DFT results

zirconium molybdenum iron germanide ZrMo3Fe3Ge6 [Cmm2]
functional: rev-vdW-DF2
remark: not the ground state
theoretical bandgap: 0.0 eV

LiTaO3 [Cmcm]
functional: HSEsol
theoretical bandgap: 5.2 eV
experiment: LiTaO3 (R3c): band gap = 4.7 eV

ordered Mg0.5Hg0.5S [P-4m2], -3.6% equibiaxial strain in (001), other strain components zero
functional: HSE06@PBE
theoretical bandgap: 2.3 eV

ScAg3F2Cl4 [I4/mmm], with the lattice vectors of Na3ScF2Cl4
functional: PBE0
theoretical bandgap: 5.0 eV

3R-tungsten disulfide, ε_biax = -1.5% in the (0001) plane
functional: MS2
theoretical bandgap: 1.0 eV
experiment: unstrained WS2 (3R, R3m): optical gap = 2.07 eV

barium lanthanum ruthenium oxide Ba2LaRuO6 [R-3]
functional: HSE06@PBE
theoretical bandgap: 2.2 eV

copper indium gallium oxide Cu2InGaO4 [P-3m1]
functional: r2SCAN
theoretical bandgap: 0.8 eV

Se5Te [C2], -1.5% biaxial strain in the (010) plane
functional: PBE0@PBE
theoretical bandgap: 1.4 eV